Simulation summary

Crystal; Space group; Functional; ΔH_mix relative to LiAg₂NbSe₄ (P4̄2m) and LiAg₂NbS₄ (P4̄2m) [meV/atom]
LiAg2NbSeS3; Cm; vdW-DF3-opt1; -2.333